{"formula": "In3BN4", "sg": "P-43m", "xc": "DFT-PBE", "remark": "doubtful: it includes the strain energy of another functional's geometry", "energy of mixing from BN and InN in the F-43m structure [meV/atom]": 313.4}